Simulation summary

Q: What does DFT-r2SCAN give for the (110) surface of RbSrNb2O6 [P4/mmm]?
A: The surface energy is 1.02 J/m2.

Task: estimate the DFT-r2SCAN result for a Nb3Mo3SnGe(11-23) slab [R3].
Answer: surface energy 2.46 J/m2

Q: What does DFT-r2SCAN give for the (100) surface of Ti3P-type Nb3Si [P42/n]?
A: The surface energy is 2.56 J/m2.

Q: What does DFT-r2SCAN give for a CaGeN(13-1) slab [C2/m]?
A: The surface energy is 0.51 J/m2.